DFT results

## trigonal MnSeTe (space group P3m1, trigonal), 2D slab, 2 ML
r²SCAN+rVV10 results
electronic density of states near the Fermi level (within about 0.2 eV): 0.378 states/eV per atom
DOS spin polarization near EF: 77.94 %
largest atomic spin magnetic moment: 3.558 μB

## cubic V2CrMn (space group Fm-3m, cubic), (110)-oriented surface, 4.0 Å thick film
HSE06 results
electronic density of states near the Fermi level (within about 0.2 eV): 0.891 states/eV per atom

## tetragonal AgSnBi (space group I4mm, tetragonal), (100)-oriented surface, 8.4 Å thick film
r2SCAN results
remark: doubtful
electronic density of states near the Fermi level (within about 0.2 eV): 0.434 states/eV per atom

## Pd2Si (space group P4/nmm), (100) surface, 7.4 Å film
LDA results
electronic density of states near the Fermi level (within about 0.2 eV): 0.348 states/eV per atom